{"formula": "CuAl2", "sg": "I4/mcm", "case": "C16 structure, in tension along [110], other stresses relaxed", "xc": "r²SCAN", "length of the most stretched Al–Al bond at 0% tensile strain [Å]": 2.850, "length of the most stretched Al–Al bond at 1% tensile strain [Å]": 2.862, "length of the most stretched Al–Al bond at 2.5% tensile strain [Å]": 2.881}